Relaxed structures from a DFT study of an ordered monolayer of the carboxylic acid C5H10O2 (R-COOH → RCOO* + ½ H2, R = butyl) on bare Ti(0001)

They can include metastable forms, forms that only their symmetry keeps from distorting, and reference structures, such as a clean host or a free molecule. Many lattices were held, and may come from another functional. Learned potentials proposed many of the starting structures, and made any amorphous part.

A slab (10 C, 18 H, 4 O and 20 Ti atoms), relaxed in rev-vdW-DF2 with the first 10 atoms held:
52
Lattice="-7.319 2.5354 0 0 -5.0707 0 0 0 36" pbc="T T F"
Ti -2.928 -3.38 1
Ti 0 -3.381 1
Ti -4.391 -0.845 1
Ti -1.464 -0.845 1
Ti -5.855 1.69 1
Ti -1.464 -4.226 3.313
Ti -5.855 -1.69 3.313
Ti -2.928 -1.69 3.313
Ti 0 -1.69 3.313
Ti -4.391 0.845 3.313
Ti -2.811 -3.401 5.572
Ti -4.448 -0.98 5.592
Ti -1.461 -0.816 5.716
Ti -6.006 1.858 5.741
Ti -7.224 -0.63 5.79
Ti -4.291 0.803 7.655
Ti -3.01 -1.746 7.773
Ti -1.428 -4.137 7.944
Ti -5.836 -1.573 8.103
Ti -7.307 1.103 8.209
O -2.834 -0.077 9.046
O -4.436 -2.725 9.088
O -5.66 0.29 9.12
O -1.598 -2.099 9.235
C -1.641 -0.68 9.595
C -5.589 1.67 9.64
C -1.627 -0.541 11.098
C -5.432 1.537 11.141
H -0.713 -3.652 11.192
H -2.462 -3.621 11.347
H -4.524 0.918 11.3
H -4.464 -1.643 11.522
H -0.772 -1.12 11.475
H -2.533 -1.049 11.486
H -6.272 0.933 11.524
C -1.565 -4.189 11.649
H -6.202 -1.619 11.815
C -5.298 -2.24 11.933
C -1.428 -4.2 13.176
C -5.049 -2.532 13.416
H -0.383 -2.303 13.424
H -0.56 -4.824 13.455
H -4.137 -3.149 13.506
H -2.143 -2.175 13.582
H -2.306 0.362 13.613
C -1.279 -2.818 13.805
H -5.869 1.908 13.808
H -4.121 -0.618 13.885
C -4.913 -1.278 14.273
H -5.847 -0.696 14.282
H -1.184 -2.884 14.901
H -4.661 -1.525 15.317

A slab (10 C, 18 H, 4 O and 20 Ti atoms), relaxed in rev-vdW-DF2 with the first 10 atoms held:
52
Lattice="-7.319 2.5354 0 0 -5.0707 0 0 0 36" pbc="T T F"
Ti -2.928 -3.38 1
Ti 0 -3.381 1
Ti -4.391 -0.845 1
Ti -1.464 -0.845 1
Ti -5.855 1.69 1
Ti -1.464 -4.226 3.313
Ti -5.855 -1.69 3.313
Ti -2.928 -1.69 3.313
Ti 0 -1.69 3.313
Ti -4.391 0.845 3.313
Ti -4.362 -1.046 5.644
Ti -7.183 -0.742 5.639
Ti -6.032 1.8 5.617
Ti -2.849 -3.312 5.652
Ti -1.494 -0.897 5.727
Ti -4.416 0.792 7.531
Ti -1.463 -4.188 7.911
Ti -5.639 -1.891 8.037
Ti -7.074 0.729 8.093
Ti -2.645 -1.639 8.2
O -3.176 0.279 9.014
O -4.115 -2.694 9.108
O -7.181 -1.157 9.145
O -0.914 -0.735 9.368
C -2.973 -3.475 9.524
C -7.038 -2.547 9.619
C -2.739 -3.413 11.033
C -6.639 -2.499 11.077
H -5.668 -1.974 11.137
H -1.728 -3.001 11.206
H -5.836 0.566 11.193
H -2.201 -0.416 11.303
H -3.444 -2.671 11.449
H -0.049 -4.403 11.62
H -0.198 -1.829 11.712
H -3.882 -0.07 11.708
C -2.854 0.327 11.789
C -6.537 1.213 11.755
H -5.086 -3.255 13.233
C -6.088 1.351 13.211
H -1.453 -4.137 13.312
C -2.452 0.461 13.26
H -5.451 -0.721 13.446
H -1.707 -1.571 13.511
H -6.758 2.06 13.73
H -3.135 -3.916 13.781
H -3.4 -1.362 14.003
C -2.411 -0.877 13.995
C -6.064 0.027 13.971
H -7.079 -0.39 14.07
H -2.093 -0.753 15.043
H -5.654 0.148 14.986

A slab (10 C, 18 H, 4 O and 20 Ti atoms), relaxed in rev-vdW-DF2 with the first 10 atoms held:
52
Lattice="-7.319 2.5354 0 0 -5.0707 0 0 0 36" pbc="T T F"
Ti -2.928 -3.38 1
Ti 0 -3.381 1
Ti -4.391 -0.845 1
Ti -1.464 -0.845 1
Ti -5.855 1.69 1
Ti -1.464 -4.226 3.313
Ti -5.855 -1.69 3.313
Ti -2.928 -1.69 3.313
Ti 0 -1.69 3.313
Ti -4.391 0.845 3.313
Ti -4.355 -0.792 5.588
Ti -2.982 -3.502 5.682
Ti -0.202 -3.246 5.735
Ti -1.285 -0.684 5.678
Ti -5.834 1.528 5.683
Ti -5.857 -1.674 7.7
Ti -2.907 -1.658 7.681
Ti -1.505 -4.151 8.093
Ti -0.039 -1.632 8.055
Ti -4.443 0.881 8.061
O -4.396 -2.284 9.014
O -7.222 -2.225 9.212
O -6.031 -0.157 9.156
O -3.175 -0.232 9.187
C -7.246 -0.825 9.623
C -3.275 -1.618 9.697
C -0.055 -3.184 11.137
C -3.44 -1.655 11.184
H -4.535 1.555 11.301
H -0.962 -2.599 11.358
H -4.311 -1.014 11.434
H -2.801 -3.701 11.543
H -6.522 -0.023 11.463
H -2.561 -1.171 11.644
H -0.899 -0.054 11.575
H -6.471 -2.522 11.745
C -3.657 -3.045 11.78
C -0.076 -4.486 11.94
C -3.87 -2.974 13.294
C -0.243 -4.247 13.441
H -4.75 -2.342 13.506
H -4.899 0.186 13.488
H -1.148 -3.64 13.616
H -3.014 -2.456 13.764
H -6.719 -1.104 13.817
H -3.157 0.1 13.805
H -1.175 -1.096 13.882
C -4.052 0.726 13.94
H -6.738 1.455 14.116
C -0.332 -0.479 14.234
H -4.244 0.808 15.022
H -0.48 -0.297 15.31

A slab (10 C, 18 H, 4 O and 20 Ti atoms), relaxed in rev-vdW-DF2 with the first 10 atoms held:
52
Lattice="-7.319 2.5354 0 0 -5.0707 0 0 0 36" pbc="T T F"
Ti -2.928 -3.38 1
Ti 0 -3.381 1
Ti -4.391 -0.845 1
Ti -1.464 -0.845 1
Ti -5.855 1.69 1
Ti -1.464 -4.226 3.313
Ti -5.855 -1.69 3.313
Ti -2.928 -1.69 3.313
Ti 0 -1.69 3.313
Ti -4.391 0.845 3.313
Ti -2.969 -3.314 5.593
Ti -1.474 -1.001 5.641
Ti -4.359 -0.899 5.697
Ti -7.107 -0.714 5.688
Ti -6.006 1.821 5.751
Ti -1.519 -4.157 7.62
Ti -4.46 0.896 7.819
Ti -0.093 -1.667 8.046
Ti -2.935 -1.563 7.973
Ti -5.863 -1.669 8.128
O -1.76 -2.68 9.139
O -2.914 0.342 9.08
O -5.799 0.133 9.212
O -6.707 2.2 9.52
C -1.762 -4.047 9.624
C -5.508 1.497 9.683
C -1.486 -4.149 11.092
H -3.921 1.296 11.114
C -4.988 1.544 11.102
H -0.406 -3.973 11.235
H -1.352 -1.227 11.278
H -5.069 -2.468 11.417
H -2.011 -3.317 11.599
H -2.968 -0.586 11.577
H -5.55 -0.415 11.819
C -1.892 -0.392 11.753
H -6.811 0.804 12.033
C -5.722 0.641 12.101
C -1.621 -0.35 13.26
H -0.534 -0.255 13.437
C -5.242 0.875 13.533
H -4.142 0.786 13.562
H -1.69 -2.486 13.676
H -2.07 0.567 13.679
H -5.465 -3.152 13.822
H -3.259 -1.668 13.831
C -2.176 -1.557 14.009
H -5.64 -1.127 14.294
C -5.857 -0.079 14.555
H -6.951 0.03 14.601
H -2.021 -1.469 15.096
H -5.458 0.1 15.566

A slab (5 C, 9 H, 2 O and 12 Ti atoms), relaxed in rev-vdW-DF2 with the first 6 atoms held:
28
Lattice="4.3914 2.5354 0 -4.3914 2.5354 0 0 0 36" pbc="T T F"
Ti -2.928 1.69 1
Ti 0 1.69 1
Ti 2.928 1.69 1
Ti -1.464 0.845 3.313
Ti 1.464 0.845 3.313
Ti 0 3.381 3.313
Ti -0.121 1.8 5.656
Ti 1.493 4.065 5.651
Ti -1.293 4.321 5.722
Ti -2.933 3.371 7.658
Ti -1.414 0.895 8.011
Ti 0.069 3.4 8.032
O 1.632 2.316 9.104
O -1.559 2.827 9.165
C 2.888 1.696 9.544
C 3.047 1.9 11.031
H 0.816 4.397 10.998
H 2.932 2.987 11.204
H 0.082 2.873 11.52
H 2.205 1.404 11.558
C -0.007 3.973 11.606
H 0.062 0.433 13.126
H -2.052 1.856 13.115
C 0.159 4.403 13.067
H 1.596 2.877 13.674
H -0.675 3.994 13.666
C 1.489 3.974 13.68
H -2.81 1.779 14.724

A slab (12 Ti atoms), relaxed in rev-vdW-DF2 with the first 6 atoms held:
12
Lattice="4.3914 2.5354 0 -4.3914 2.5354 0 0 0 36" pbc="T T F"
Ti -2.928 1.69 1
Ti 0 1.69 1
Ti 2.928 1.69 1
Ti -1.464 0.845 3.313
Ti 1.464 0.845 3.313
Ti 0 3.38 3.313
Ti 0.001 1.698 5.684
Ti -1.461 4.224 5.688
Ti 1.458 4.227 5.686
Ti -1.465 0.847 7.827
Ti 1.46 0.844 7.83
Ti 0 3.379 7.839

A slab (5 C, 9 H, 2 O and 12 Ti atoms), relaxed in rev-vdW-DF2 with the first 6 atoms held:
28
Lattice="4.3914 2.5354 0 -4.3914 2.5354 0 0 0 36" pbc="T T F"
Ti -2.928 1.69 1
Ti 0 1.69 1
Ti 2.928 1.69 1
Ti -1.464 0.845 3.313
Ti 1.464 0.845 3.313
Ti 0 3.381 3.313
Ti -0.035 1.532 5.653
Ti -2.809 1.797 5.653
Ti 2.759 1.785 5.719
Ti 0.004 3.375 7.658
Ti -1.52 0.894 8.017
Ti 1.391 0.864 8.018
O -1.369 2.808 9.131
O -0.188 4.85 9.128
C -1.443 4.213 9.535
C 2.734 1.808 11.025
H 1.753 1.352 11.264
H 2.637 2.887 11.255
H -0.462 2.64 11.611
H 0.417 4.176 11.615
C -0.552 3.71 11.877
C -0.802 3.85 13.378
H 3.492 2.386 13.636
H -1.776 3.389 13.63
H 0.396 2.137 14.003
H 1.279 3.678 14.009
C 0.301 3.214 14.222
H 0.104 3.324 15.299

A slab (5 C, 9 H, 2 O and 12 Ti atoms), relaxed in rev-vdW-DF2 with the first 6 atoms held:
28
Lattice="4.3914 2.5354 0 -4.3914 2.5354 0 0 0 36" pbc="T T F"
Ti -2.928 1.69 1
Ti 0 1.69 1
Ti 2.928 1.69 1
Ti -1.464 0.845 3.313
Ti 1.464 0.845 3.313
Ti 0 3.381 3.313
Ti -0.148 1.745 5.654
Ti 1.467 4.042 5.72
Ti -1.312 4.282 5.655
Ti 1.467 0.857 7.667
Ti -0.014 3.312 8.008
Ti 2.949 3.316 8.015
O -4.105 2.475 9.141
O -1.75 2.483 9.153
C -2.926 1.702 9.52
H 0.638 3.052 11.045
C 1.431 3.819 10.97
H 2.381 3.29 11.174
H -1.589 3.742 11.545
H 0.407 0.531 11.66
C -3.198 2.377 12.022
C -1.952 3.17 12.415
H -1.143 2.461 12.678
H 0.786 4.432 12.93
H 1.312 2.225 13.397
C 2.169 1.562 13.601
H 3.036 2.199 13.836
H -2.467 3.514 14.504

A slab (10 C, 18 H, 4 O and 28 Ti atoms), relaxed in rev-vdW-DF2 with the first 14 atoms held:
60
Lattice="-10.2465 2.5354 0 0 -5.0707 0 0 0 36" pbc="T T F"
Ti -5.855 -3.381 1
Ti -2.928 -3.381 1
Ti 0 -3.381 1
Ti -7.319 -0.845 1
Ti -4.391 -0.845 1
Ti -1.464 -0.845 1
Ti -8.783 1.69 1
Ti -1.464 -4.226 3.313
Ti -8.783 -1.69 3.313
Ti -5.855 -1.69 3.313
Ti -2.928 -1.69 3.313
Ti 0 -1.69 3.313
Ti -7.319 0.845 3.313
Ti -4.391 0.845 3.313
Ti -5.997 -3.312 5.625
Ti -7.141 -0.805 5.647
Ti -8.801 1.57 5.631
Ti -0.089 -3.389 5.651
Ti -2.803 -3.333 5.746
Ti -4.384 -1.063 5.692
Ti -1.528 -0.736 5.751
Ti -8.746 -1.617 7.663
Ti -4.466 0.775 7.657
Ti -7.385 0.809 7.868
Ti -10.182 0.902 7.852
Ti -5.873 -1.833 8.018
Ti -1.413 -4.159 8.102
Ti -2.908 -1.666 8.065
O -4.284 -2.797 9.114
O -9.923 -2.565 9.113
O -7.572 -2.614 9.088
O -3.087 0.247 9.14
C -8.766 1.71 9.48
C -3.061 -3.438 9.591
H -7.477 -0.355 10.593
C -8.727 1.368 10.948
C -3.005 -3.366 11.101
H -6.583 1.093 11.085
H -9.657 0.818 11.188
H -1.779 -0.06 11.333
C -7.504 0.514 11.285
H -0.866 -3.617 11.367
H -3.001 -2.297 11.389
H -3.946 -3.802 11.499
H -8.736 -2.769 11.548
C -1.807 -4.091 11.712
H -6.286 -1.777 12.292
C -7.477 -0.001 12.723
H -5.329 -0.375 12.817
H -8.416 -0.549 12.93
C -6.278 -0.915 12.98
C -1.859 -4.117 13.241
H -7.461 0.854 13.424
H -0.714 -0.883 13.506
H -1.854 -3.081 13.628
H -9.982 -1.94 13.602
H -2.825 0.516 13.557
C -0.713 0.16 13.865
H -6.271 -1.302 14.011
H -0.785 0.139 14.963

A slab (10 C, 18 H, 4 O and 28 Ti atoms), relaxed in rev-vdW-DF2 with the first 14 atoms held:
60
Lattice="-10.2465 2.5354 0 0 -5.0707 0 0 0 36" pbc="T T F"
Ti -5.855 -3.381 1
Ti -2.928 -3.381 1
Ti 0 -3.381 1
Ti -7.319 -0.845 1
Ti -4.391 -0.845 1
Ti -1.464 -0.845 1
Ti -8.783 1.69 1
Ti -1.464 -4.226 3.313
Ti -8.783 -1.69 3.313
Ti -5.855 -1.69 3.313
Ti -2.928 -1.69 3.313
Ti 0 -1.69 3.313
Ti -7.319 0.845 3.313
Ti -4.391 0.845 3.313
Ti -2.784 -3.268 5.637
Ti -10.243 -1.037 5.639
Ti -8.708 1.724 5.619
Ti -5.942 -3.315 5.679
Ti -4.469 -0.99 5.664
Ti -1.641 -0.755 5.724
Ti -7.39 -0.791 5.791
Ti -4.333 0.854 7.639
Ti -10.225 0.769 7.654
Ti -7.301 0.951 7.931
Ti -1.538 -4.208 8.017
Ti -8.933 -1.78 7.966
Ti -2.988 -1.679 8
Ti -5.932 -1.612 8.044
O -4.546 -2.72 9.105
O -1.362 -2.287 9.127
O -0.179 -0.241 9.119
O -5.724 0.31 9.064
C -5.774 -3.374 9.539
C -1.432 -0.883 9.52
C -5.89 -3.374 11.044
C -1.703 -0.708 11
H -9.814 -0.113 10.976
H -2.076 0.325 11.142
H -2.548 -1.377 11.25
H -4.917 -1.467 11.325
H -6.84 1.195 11.305
H -6.683 -1.38 11.379
H -5.072 1.06 11.442
C -5.816 -1.994 11.693
H -9.939 2.26 11.669
C -0.518 -0.958 11.942
C -10.244 0.141 11.963
H -0.842 -3.09 12.118
H -8.364 0.647 12.939
H -8.771 -1.084 13.029
H -0.831 -0.672 12.965
C -9.196 -0.068 13.055
C -5.753 -2.088 13.221
H -4.963 -2.809 13.499
H -6.699 -2.513 13.604
H -4.511 -0.334 13.563
H -6.255 -0.012 13.67
C -5.474 -0.751 13.902
H -9.627 0.092 14.057
H -5.427 -0.857 14.996

A slab (10 C, 18 H, 4 O and 28 Ti atoms), relaxed in rev-vdW-DF2 with the first 14 atoms held:
60
Lattice="-10.2465 2.5354 0 0 -5.0707 0 0 0 36" pbc="T T F"
Ti -5.855 -3.381 1
Ti -2.928 -3.381 1
Ti 0 -3.381 1
Ti -7.319 -0.845 1
Ti -4.391 -0.845 1
Ti -1.464 -0.845 1
Ti -8.783 1.69 1
Ti -1.464 -4.226 3.313
Ti -8.783 -1.69 3.313
Ti -5.855 -1.69 3.313
Ti -2.928 -1.69 3.313
Ti 0 -1.69 3.313
Ti -7.319 0.845 3.313
Ti -4.391 0.845 3.313
Ti -2.973 -3.383 5.525
Ti -10.125 -0.722 5.638
Ti -5.979 -3.289 5.719
Ti -4.406 -1.006 5.67
Ti -1.541 -1.021 5.684
Ti -7.251 -0.78 5.748
Ti -8.926 1.793 5.765
Ti -1.432 -4.226 7.604
Ti -4.336 0.757 7.658
Ti -8.832 -1.59 7.946
Ti -7.321 0.945 7.937
Ti -2.969 -1.892 7.977
Ti -5.884 -1.644 8.086
Ti -0.04 -1.619 8.066
O -4.491 -2.82 9.122
O -5.758 0.272 9.09
O -0.102 -4.767 9.165
O -1.345 -2.765 9.174
C -1.361 -4.157 9.614
C -5.753 -3.416 9.558
C -1.729 -4.388 11.045
H -2.819 -4.234 11.138
C -5.861 -3.402 11.066
H -9.362 -0.652 11.056
H -1.536 -0.386 11.249
H -4.675 -1.618 11.331
H -6.862 1.281 11.332
H -6.422 -1.333 11.412
H -5.121 0.944 11.463
C -5.624 -2.039 11.713
H -1.325 -2.453 11.921
C -9.723 -1.031 12.031
C -1.005 -3.501 12.072
H -9.393 -2.086 12.085
H -1.359 -3.787 13.081
H -7.988 -0.249 13.107
H -9.398 0.835 13.111
C -5.544 -2.144 13.239
C -9.087 -0.223 13.16
H -4.81 -2.928 13.5
H -4.158 -0.491 13.547
H -6.516 -2.491 13.638
H -5.868 -0.037 13.726
C -5.138 -0.838 13.918
H -9.385 -0.61 14.149
H -5.058 -0.961 15.009

A slab (10 C, 18 H, 4 O and 28 Ti atoms), relaxed in rev-vdW-DF2 with the first 14 atoms held:
60
Lattice="-10.2465 2.5354 0 0 -5.0707 0 0 0 36" pbc="T T F"
Ti -5.855 -3.381 1
Ti -2.928 -3.381 1
Ti 0 -3.381 1
Ti -7.319 -0.845 1
Ti -4.391 -0.845 1
Ti -1.464 -0.845 1
Ti -8.783 1.69 1
Ti -1.464 -4.226 3.313
Ti -8.783 -1.69 3.313
Ti -5.855 -1.69 3.313
Ti -2.928 -1.69 3.313
Ti 0 -1.69 3.313
Ti -7.319 0.845 3.313
Ti -4.391 0.845 3.313
Ti -4.39 -0.918 5.544
Ti -2.839 -3.362 5.622
Ti -1.543 -0.744 5.634
Ti -5.857 -3.451 5.651
Ti -0.003 -3.514 5.722
Ti -7.413 -0.716 5.809
Ti -8.606 1.786 5.789
Ti -0.018 -1.631 7.713
Ti -4.38 0.682 7.734
Ti -5.786 -1.705 7.807
Ti -2.977 -1.728 7.814
Ti -1.645 -4.191 7.978
Ti -8.866 -1.616 8.163
Ti -7.204 0.938 8.215
O -5.509 -3.288 9.141
O -8.92 0.225 9.127
O -3.184 -3.296 9.156
C -4.355 -2.494 9.464
O -8.122 -2.765 9.63
C -9.312 1.573 9.604
H -5.685 -0.393 10.519
H -0.941 -4.317 10.709
H -0.623 -1.75 10.832
C -4.345 -2.039 10.903
C -10.016 1.479 10.937
H -3.422 -1.444 11.046
H -6.48 -1.817 11.207
C -5.566 -1.199 11.274
C -0.253 -4.777 11.455
H -9.641 -1.55 11.543
H -4.266 -2.928 11.562
H -9.314 1.028 11.669
H -6.828 1.083 12.229
H -2.09 -3.021 12.637
C -5.464 -0.563 12.659
H -1.853 -0.483 12.683
H -4.549 0.057 12.71
C -0.978 0.183 12.798
H -7.604 -0.323 12.998
C -6.688 0.293 12.988
C -1.426 -3.537 13.349
H -5.341 -1.354 13.423
H -0.562 -2.878 13.534
H -0.312 -0.314 13.527
H -6.598 0.779 13.972
H -1.973 -3.648 14.298
